{"formula": "Ta(NH)Br2 adsorbed on N-terminated ε-TaN(10-11)", "xc": "optB88-vdW//rev-vdW-DF2", "remark": "the same calculation in rev-vdW-DF2 missed its lab check", "E_f (vs. Ta(s), HBr(g), NH3(g), H2(g)) [eV]": -6.12}
{"formula": "F on O's site in amorphous In-Ga-Zn oxide (In:Ga:Zn = 1:3:6)", "case": "at an O site originally bonded to Zn at 1.93 Å, Zn at 1.98 Å, Zn at 2.00 Å, Zn at 2.11 Å, Fermi level at the conduction band minimum, against ½F2 and ½O2", "xc": "hybrid DFT (HSE06)", "remark": "a learned potential made the glass; not checked against measurements; one site in one model", "defect formation energy, q = +1 [eV]": -0.60, "defect formation energy, q = -1 [eV]": 0.52}
{"formula": "O interstitial in amorphous In-Zn-O (In:Zn = 1:2)", "case": "at a site where it rests at charge 0 as a peroxide ion, with O bonded to Zn at 2.04 Å, Zn at 2.05 Å, Zn at 2.11 Å, and O bonded to Zn at 2.01 Å, Zn at 2.02 Å, Fermi level at the conduction band minimum, against ½O2", "xc": "hybrid DFT (HSE06)", "remark": "a learned potential made the glass; not checked against measurements, and a related check on crystals missed; a single hole may be bound too weakly; one site in one model", "defect formation energy, q = -1 [eV]": 0.55}
{"formula": "Rh(MeCp) adsorbed on Rh(111)", "xc": "r2SCAN+rVV10//rev-vdW-DF2", "remark": "the same calculation in rev-vdW-DF2 missed its lab check; the slab's lower magnetic state isn't used", "energy of formation from Rh(s), CH4(g) and H2(g) [eV]": 6.02}